Calculated properties

* water-mediated scission of the Si–O bond in the silicon model cluster SiH(SiH3)2–OH in the aqueous phase, associative pathway in pure water, 3 extra explicit H2O: r2SCAN-D4/SMD//B3LYP-D4 (remark: this method missed its lab check) Gibbs free energy of association of the separated reactants into the reactant complex at 25 °C 8.8 kJ mol⁻¹, relative Gibbs energy of intermediate 1 (adduct, 25 °C, separated reactants = 0) 80.8 kJ mol⁻¹, relative Gibbs energy of the adduct INT2 (25 °C, separated reactants as zero) 78.8 kJ mol⁻¹, G(TS3, Si-O breaking) − ΣG(isolated reactants) at 25 °C 82.2 kJ mol⁻¹, G(product complex) − G(separated reactants) at 25 °C 8.9 kJ mol⁻¹
* H3O⁺-assisted Si–N scission of Si(OSiH3)(NH2)2-NHSiH3 (SiON cluster model) by H3PO4 in water, associative route in 1 M pre-associated etchant with 3 extra explicit solvent waters: ωB97M-V/C-PCM//B3LYP-D4 (remark: this method missed its lab check) Gibbs free energy of association of the separated reactants into the reactant complex at 25 °C -8.6 kJ mol⁻¹, Gibbs free energy of the first transition state (Si-O bond formation) relative to the separated reactants at 25 °C -0.5 kJ mol⁻¹, relative Gibbs energy of intermediate 1 (adduct, 25 °C, separated reactants = 0) -68.6 kJ mol⁻¹, ΔG‡(TS2) with respect to the separated reactants for Si–O bond formation at 25 °C -37.8 kJ mol⁻¹, relative Gibbs energy of the adduct INT2 (25 °C, separated reactants as zero) -62.0 kJ mol⁻¹, relative Gibbs energy of the third transition state (hydrogen transfer, 25 °C, separated reactants = 0) -56.8 kJ mol⁻¹
* NH3-assisted hydrolysis of the Si–Si bond in the silicon cluster model SiHF2-SiH3 in aqueous solution, with 3 extra explicit water molecules and 1 M etchant, via an associative route: LC-ωPBE-D3(BJ)/SMD//B3LYP-D4 (remark: this method missed its lab check) Gibbs free energy of association of the separated reactants into the reactant complex at 25 °C 27.4 kJ mol⁻¹, Gibbs energy change at 25 °C on going from the separated reactants to transition state 1 (Si-O formation accompanied by 2 H transfers) 22.6 kJ mol⁻¹, relative Gibbs energy of intermediate 1 (adduct, 25 °C, separated reactants = 0) -26.6 kJ mol⁻¹, free energy of the second transition state (Si–Si bond breaking) with respect to the isolated reactants at 25 °C 43.6 kJ mol⁻¹, G(INT2) − G(separated reactants) at 25 °C (bond broken, new group on the center) 30.9 kJ mol⁻¹, Gibbs free energy of TS3 (2 H transfers) relative to the separated reactants at 25 °C 33.7 kJ mol⁻¹
* aqueous oxidation of the Si-As bond of SiH2(OH)-AsH2 (a cluster model of arsenic-doped silicon) by H2O2 with NH3, 1 mol dm⁻³ preassociated etchant, 3 further water molecules treated explicitly, oxidation in more than one elementary step: PBE0-D3(BJ)/SMD//B3LYP-D4 (remark: this method missed its lab check) Gibbs free energy of association of the separated reactants into the reactant complex at 25 °C 14.1 kJ mol⁻¹, G_rel of the Si–O bond-forming, H-transfer transition state TS1 (25 °C, zero at separated reactants) 45.7 kJ mol⁻¹, Gibbs free energy of the intermediate (adduct) relative to the separated reactants at 25 °C 31.9 kJ mol⁻¹, G(TS2) − G(separated reactants) at 25 °C (TS2: As–O formation, Si–As and O–O cleavage, H transfer) 45.6 kJ mol⁻¹, G(product complex) − G(separated reactants) at 25 °C -355.6 kJ mol⁻¹
* Ga-O bond breaking by HF2⁻(aq) in Ga2O3 modeled as a Ga(OH)2(H2O)-OGa(OH)2(H2O) cluster, plus 3 explicit H2O, etchant conc. 1 M, route beginning with attachment of the incoming group to the metal: LC-ωPBE-D3(BJ)/SMD//B3LYP-D4 (remark: this method missed its lab check; includes the metal's uptake of water; the metal may hold too few waters; forms with a further bridge, which can be much lower, were left out) Gibbs free energy of association of the separated reactants into the reactant complex at 25 °C 7.0 kJ mol⁻¹, Gibbs free energy of the first transition state (Ga-F bond formation) relative to the separated reactants at 25 °C 16.4 kJ mol⁻¹, relative Gibbs energy of intermediate 1 (bond intact, new group other than H2O on the metal center, 25 °C, separated reactants = 0) -12.2 kJ mol⁻¹
* aqueous cleavage of the Si-O bond of Si(OSiH3)2(SiH3)-OSiH3 (a cluster model of silicon's native oxide) by H3PO4, with 3 extra explicit water molecules and 1 M etchant, via an associative route: LC-ωPBE-D3(BJ)/SMD//B3LYP-D4 (remark: this method missed its lab check) Gibbs free energy of association of the separated reactants into the reactant complex at 25 °C 31.7 kJ mol⁻¹, Gibbs free energy of the first transition state (Si-O bond formation) relative to the separated reactants at 25 °C 73.7 kJ mol⁻¹, Gibbs free energy of the intermediate (adduct) relative to the separated reactants at 25 °C 71.9 kJ mol⁻¹, G(product complex) − G(separated reactants) at 25 °C 32.0 kJ mol⁻¹
* aqueous Cd(OH)(H2O)2-TeH + HCl reaction (Cd–Te cleavage, CdTe cluster model), microsolvated by 3 additional H2O, c(preassociated etchant) = 1 mol/L, entering ligand first adds to the metal center: LC-ωPBE-D3(BJ)/SMD//B3LYP-D4 (remark: this method missed its lab check; a structure keeps a stray imaginary mode; includes the metal's uptake of water; the metal may hold too few waters) Gibbs free energy of association of the separated reactants into the reactant complex at 25 °C -68.5 kJ mol⁻¹, Gibbs free energy of the first transition state (Cd-Cl bond formation) relative to the separated reactants at 25 °C -60.2 kJ mol⁻¹, free energy at 25 °C of the intermediate with the bond unbroken and a new non-aqua ligand on the metal centre, relative to the isolated reactants -85.7 kJ mol⁻¹, Gibbs energy of the Cd–Te cleavage transition state (TS2) at 25 °C measured from the reactants at infinite separation -29.4 kJ mol⁻¹, G(product complex) − G(separated reactants) at 25 °C -42.9 kJ mol⁻¹
* the aqueous oxidation of the Ge-Si bond of GeH(OH)2-SiH3 (a cluster model of SiGe) by H2O2 with HF, 3 further explicit waters, etchant at 1 mol/L, its parts already together, multistep oxidation: PBE0-D3(BJ)/SMD//B3LYP-D4 (remark: this method missed its lab check) Gibbs free energy of association of the separated reactants into the reactant complex at 25 °C 5.1 kJ mol⁻¹, Gibbs energy of the first transition state relative to the separated reactants (Si-F forms, Ge-Si breaks and 4 H transfers, 25 °C) 46.8 kJ/mol, Gibbs energy of the first intermediate relative to the separated reactants (with the bond broken and nothing in its place, 25 °C) 19.5 kJ/mol, ΔG(separated reactants → intermediate 2) at 25 °C (bond cleavage with no replacement) 15.6 kJ mol⁻¹, Gibbs free energy of TS3 (2 H transfers) relative to the separated reactants at 25 °C 21.1 kJ mol⁻¹, ΔG(INT3) vs. separated reactants, bond cleaved with no group replacing it, T = 25 °C 18.1 kJ mol⁻¹
* aqueous Ti(OH)2F-OTi(OH)3 + HF reaction (Ti–O cleavage, TiO2 cluster model), plus 3 explicit H2O, etchant conc. 1 M, route beginning with attachment of the incoming group to the metal: LC-ωPBE-D3(BJ)/SMD//B3LYP-D4 (remark: this method missed its lab check; includes the metal's uptake of water; the metal may hold too few waters; forms with a further bridge, which can be much lower, were left out) Gibbs free energy of association of the separated reactants into the reactant complex at 25 °C -14.6 kJ mol⁻¹, Gibbs free energy of the first transition state (Ti-F bond formation) relative to the separated reactants at 25 °C 7.5 kJ mol⁻¹, free energy at 25 °C of the intermediate with the bond unbroken and a new non-aqua ligand on the metal centre, relative to the isolated reactants -41.0 kJ mol⁻¹, Gibbs energy of the Ti–O cleavage transition state (TS2) at 25 °C measured from the reactants at infinite separation -0.5 kJ mol⁻¹, G(product complex) − G(separated reactants) at 25 °C -17.3 kJ mol⁻¹
* oxidation of SiH3-H at the Si-H bond by aqueous H2O2 in the presence of HCl, one-step oxidation by 1 molar preassociated etchant with 3 added explicit waters: DLPNO-CCSD(T)/CBS//B3LYP-D4 plus ωB97M-V/SMD solvation (remark: this method missed its lab check) Gibbs free energy of association of the separated reactants into the reactant complex at 25 °C 28.4 kJ mol⁻¹, G_TS − G_reactants (separated reactants) for forming Si-O and H-O, breaking Si-H and O-O and transferring H, at 25 °C 145.8 kJ mol⁻¹, G(product complex) − G(separated reactants) at 25 °C -422.7 kJ mol⁻¹
* Ge–O bond cleavage of the Ge(GeH3)2(OH)–OGeH3 cluster (native GeOx model) by OH⁻ in water, with 3 extra explicit water molecules and 1 M etchant, via an associative route: PBE0-D3(BJ)/SMD//B3LYP-D4 (remark: this method missed its lab check) Gibbs free energy of association of the separated reactants into the reactant complex at 25 °C 10.3 kJ mol⁻¹, G_rel of the Ge–O bond-forming, H-transfer transition state TS1 (25 °C, zero at separated reactants) 42.3 kJ mol⁻¹, Gibbs free energy of the intermediate (adduct) relative to the separated reactants at 25 °C 31.7 kJ mol⁻¹, Gibbs energy of the Ge–O cleavage transition state (TS2) at 25 °C measured from the reactants at infinite separation 35.7 kJ mol⁻¹, G(product complex) − G(separated reactants) at 25 °C 10.4 kJ mol⁻¹
* Si-H bond oxidation of SiF3-H by H2O2 together with F⁻ in water, 1 mol dm⁻³ preassociated etchant, 3 further water molecules treated explicitly, oxidation in more than one elementary step: ωB97M-V/SMD//B3LYP-D4 (remark: this method missed its lab check) Gibbs free energy of association of the separated reactants into the reactant complex at 25 °C 17.5 kJ mol⁻¹, relative Gibbs energy of intermediate 1 (adduct, 25 °C, separated reactants = 0) 10.0 kJ mol⁻¹, G(TS2) − G(separated reactants) for the Si–O bond-forming and H-transfer step at 25 °C 27.1 kJ mol⁻¹, relative Gibbs energy of the adduct INT2 (25 °C, separated reactants as zero) 0.5 kJ mol⁻¹, G(TS3, Si-O breaking) − ΣG(isolated reactants) at 25 °C 7.1 kJ mol⁻¹, Gibbs free energy of the third intermediate (adduct) relative to the separated reactants at 25 °C -3.5 kJ mol⁻¹
* aqueous reaction Si(NH2)(OH)2-NH2 + HF + H3PO4 (Si–N cleavage, silicon nitride cluster model), associative route in 1 M pre-associated etchant with 3 extra explicit solvent waters: r2SCAN-D4/SMD//B3LYP-D4 (remark: this method missed its lab check) Gibbs free energy of association of the separated reactants into the reactant complex at 25 °C -24.1 kJ mol⁻¹, Gibbs free energy of the first transition state (Si-O bond formation) relative to the separated reactants at 25 °C -10.4 kJ mol⁻¹, relative Gibbs energy of intermediate 1 (adduct, 25 °C, separated reactants = 0) -83.9 kJ mol⁻¹, Gibbs free energy of TS2 (Si–F bond formation and 2 H transfers) relative to the separated reactants at 25 °C -41.4 kJ mol⁻¹, relative Gibbs energy of the adduct INT2 (25 °C, separated reactants as zero) -105.2 kJ mol⁻¹, G(TS3, Si-O breaking) − ΣG(isolated reactants) at 25 °C -48.7 kJ mol⁻¹
* H3PO4-assisted hydrolysis of the Ge–H bond in GeH3-H in aqueous solution, reactants plus 3 explicit H2O, etchant conc. 1 M, direct non-adduct route: PBE0-D3(BJ)/SMD//B3LYP-D4 (remark: this method missed its lab check) Gibbs free energy of association of the separated reactants into the reactant complex at 25 °C 29.5 kJ mol⁻¹, Gibbs free energy of activation for Ge–O bond formation, Ge–H bond cleavage and 2 H transfers at 25 °C relative to the separated reactants 155.1 kJ mol⁻¹, G(product complex) − G(separated reactants) at 25 °C 24.8 kJ mol⁻¹
* cleavage of the Si–Si bond in the Si cluster model Si(SiH3)2(OH)-SiH3 by aqueous OH⁻, with 2 extra explicit water molecules and 1 M etchant, via an associative route: r2SCAN-D4/SMD//B3LYP-D4 (remark: this method missed its lab check) Gibbs free energy of association of the separated reactants into the reactant complex at 25 °C -34.8 kJ mol⁻¹, G_rel of the Si–O bond-forming, H-transfer transition state TS1 (25 °C, zero at separated reactants) 25.2 kJ mol⁻¹, relative Gibbs energy of intermediate 1 (adduct, 25 °C, separated reactants = 0) 6.4 kJ mol⁻¹, free energy of the second transition state (Si–Si bond breaking) with respect to the isolated reactants at 25 °C 20.8 kJ mol⁻¹, G(INT2) − G(separated reactants) at 25 °C (bond broken, new group on the center) -6.6 kJ mol⁻¹, relative Gibbs energy of the third transition state (hydrogen transfer, 25 °C, separated reactants = 0) -13.2 kJ mol⁻¹
* hydrolysis of the Si–N bond in the silicon nitride cluster model Si(NH2)3-NH2 by water in aqueous solution, 1 M etchant, no further explicit water, associative path: r2SCAN-D4/SMD//B3LYP-D4 (remark: this method missed its lab check) Gibbs free energy of association of the separated reactants into the reactant complex at 25 °C 0.7 kJ mol⁻¹, G_rel of the Si–O bond-forming, H-transfer transition state TS1 (25 °C, zero at separated reactants) 93.2 kJ mol⁻¹, Gibbs free energy of the intermediate (adduct) relative to the separated reactants at 25 °C -3.5 kJ mol⁻¹, Gibbs energy of the Si–N cleavage transition state (TS2) at 25 °C measured from the reactants at infinite separation -0.5 kJ mol⁻¹, G(product complex) − G(separated reactants) at 25 °C -47.2 kJ mol⁻¹